Simulation summary

HgGeBi2 in No. 156
functional: PW91
density of states within about 0.2 eV of the Fermi energy: 0.487 states/eV per atom
⟨v_F⟩: 4.292 10⁵ m/s

iron nickel boride FeNiB2 in No. 26
functional: DFT-PBE
remark: doubtful
density of states within about 0.2 eV of the Fermi energy: 0.276 states/eV per atom

rock-salt ZrC, ε_biax = +0.8% in the (110) plane
functional: DFT-PBE
density of states within about 0.2 eV of the Fermi energy: 0.154 states/eV per atom
⟨v_F⟩: 5.508 10⁵ m/s

intermetallic CoCuMo2 in No. 123, using the CoCuAl2 cell parameters
functional: DFT-PBEsol
density of states within about 0.2 eV of the Fermi energy: 1.383 states/eV per atom
⟨v_F⟩: 2.655 10⁵ m/s
spin polarization around the Fermi energy: -16.97 %
Drude plasma energy ħω_p along the c axis: 4.817 eV
directionally averaged resistivity–mean free path product: 5.457 10⁻¹⁶ Ω m²
in-plane ρ_0 × λ (⊥ c): 4.614 10⁻¹⁶ Ω m²

ordered W0.5Mo0.5N in No. 156, ε_biax = +3% in the (10-10) plane
functional: DFT-r2SCAN
remark: doubtful: the average over energy may be far from the value at the Fermi level itself, and can even change the other way
density of states within about 0.2 eV of the Fermi energy: 0.628 states/eV per atom

sodium zinc germanide NaZn2Ge2 in No. 139, using the SrZn2Ge2 cell parameters
functional: WC
density of states within about 0.2 eV of the Fermi energy: 0.258 states/eV per atom

SrNbAsS6 in P312
functional: DFT-r2SCAN
remark: doubtful
density of states within about 0.2 eV of the Fermi energy: 0.175 states/eV per atom

platinum palladium silicide PtPdSi in No. 216
functional: DFT (LDA)
density of states within about 0.2 eV of the Fermi energy: 0.459 states/eV per atom
⟨v_F⟩: 6.359 10⁵ m/s

W4Mo in R-3m
functional: DFT-PBEsol
density of states within about 0.2 eV of the Fermi energy: 0.494 states/eV per atom

zirconium titanium vanadium nitride ZrTiVN3 in No. 156
functional: WC
density of states within about 0.2 eV of the Fermi energy: 0.491 states/eV per atom

MoReSe4, sheet
functional: DFT-r2SCAN
density of states within about 0.2 eV of the Fermi energy: 0.452 states/eV per atom

AgCu2Sn in Pm
functional: AM05
density of states within about 0.2 eV of the Fermi energy: 0.253 states/eV per atom

manganese sulfide MnS in No. 186, under an applied pressure of 2 GPa
functional: DFT (LDA)
remark: doubtful
density of states within about 0.2 eV of the Fermi energy: 0.754 states/eV per atom
⟨v_F⟩: 2.559 10⁵ m/s

VMoCl6 in P-31m, +2% biaxial strain in the (10-10) plane, other dimensions held
functional: rVV10
density of states within about 0.2 eV of the Fermi energy: 0.581 states/eV per atom
spin polarization around the Fermi energy: 74.77 %
highest spin moment of any atom: 1.554 Bohr magnetons
E_strain: 3.414 meV/atom
half-trace of the in-plane stress tensor (compression negative): 1.024 GPa

B2 FeCo in No. 221, under an applied pressure of 5 GPa
functional: DFT-PBE
density of states within about 0.2 eV of the Fermi energy: 0.739 states/eV per atom
⟨v_F⟩: 3.772 10⁵ m/s
spin polarization around the Fermi energy: -57.59 %
highest spin moment of any atom: 2.755 Bohr magnetons
isotropically averaged Drude plasma energy: 6.399 eV
directionally averaged resistivity–mean free path product: 7.374 10⁻¹⁶ Ω m²
observed: FeCo (CuZn type, Pm-3m) at ambient pressure: ordered moment 3 μB (for Fe, ordered state)

Ga2NP in No. 187
functional: DFT-r2SCAN
density of states within about 0.2 eV of the Fermi energy: 0.018 states/eV per atom

L11 CuNi in No. 166
functional: vdW-DF2
remark: doubtful
density of states within about 0.2 eV of the Fermi energy: 0.916 states/eV per atom
spin polarization around the Fermi energy: -32.52 %

WTiSi2 in Pmc21
functional: DFT-PBEsol
density of states within about 0.2 eV of the Fermi energy: 0.700 states/eV per atom

scandium cobalt boride ScCo3B2 in No. 191
functional: DFT-PBE
density of states within about 0.2 eV of the Fermi energy: 0.555 states/eV per atom

Bi-IV, ε_biax = -1% in the (001) plane
functional: optB88-vdW
density of states within about 0.2 eV of the Fermi energy: 0.567 states/eV per atom

YRh2 in Fd-3m, -2.25% biaxial strain in the (001) plane, other dimensions held
functional: DFT-PBEsol
remark: doubtful: the k-mesh, or the interpolation on it, may be too coarse
density of states within about 0.2 eV of the Fermi energy: 0.519 states/eV per atom

ReSTe in No. 186
functional: DFT (LDA)
density of states within about 0.2 eV of the Fermi energy: 0.769 states/eV per atom

intermetallic PbGa in No. 221
functional: optB86b-vdW
density of states within about 0.2 eV of the Fermi energy: 0.467 states/eV per atom
⟨v_F⟩: 13.51 10⁵ m/s

Ag in No. 229
functional: DFT-r2SCAN
remark: doubtful
density of states within about 0.2 eV of the Fermi energy: 0.271 states/eV per atom